NH₂/NH-terminated amorphous Si₃N₄ (4.3 NH₂/nm², 4.3 NH/nm²), reaction Ru(tmm)(CO)3 → Ru(tmm)(CO)2* + CO (Ru(tmm)(CO)3 = tricarbonyl(trimethylenemethane)ruthenium) at a full inhibitor layer of 1,2-ethanedithiol (bound by ethanedithiol + NH2* → C2H5S2* + NH3; 3.4 per nm²), less one molecule per cell,, 1.16 nm² surface unit cell / optB88-vdW//r²SCAN+rVV10 (remark: not checked against measurements; its edge-sharing tetrahedra may be unusually reactive; one patch of a glass that a learned potential made; the reference layer relaxed to a lower form; the slab has a lower form) / ΔE_rxn (separated reactants → adsorbed products): 0.33 eV / reaction energy from the separated reactants to the separated products: 0.58 eV
amorphous HfO₂ with 6.7×10¹⁴ OH/cm², reaction Hf(NMe2)4 → HfC8H24N4(H)* (in which the surface's O-H bond parts, with what it took from the surface in brackets; Hf(NMe2)4 = tetrakis(dimethylamido)hafnium) at a full inhibitor layer of imidazole (bound by imidazole + OH* → C3H3N2* + H2O; 3.3 per nm²), less one molecule per cell,, 1.19 nm² surface unit cell / HSE06-D3(BJ)//r²SCAN+rVV10 (remark: not checked against measurements; one patch of a glass that a learned potential made) / ΔE_rxn (separated reactants → adsorbed products): -2.19 eV